Calculated properties

At the r²SCAN+D3(BJ)-ATM level, C on the N site (C(N)) in cubic Y4N3 (yttrium nitride) [#221] (substituted fraction x = 1/24) shows a mean density of states in a window of roughly ±0.4 eV centred on EF of 0.325 states/eV per atom.

According to PET-OMat-S (machine-learned potential), a neutral Ga vacancy (site 3 of 5) in Ga5As2Sb3 [Cm] (30-atom cell, from the pure elements) has a formation energy E_f of 2.36 eV.

At the DFT-r2SCAN level, trigonal Zn4Cd2Be6Te11Br [#156] (distant pair) shows a minimum distance between the two bromine atoms of 5.966 Å.

At the DFT-HSE06 level, a (001) slab of cubic V4AgTe8 (vanadium silver telluride) [#216] (thickness t = 16.3 Å) shows a work function of 5.28 eV.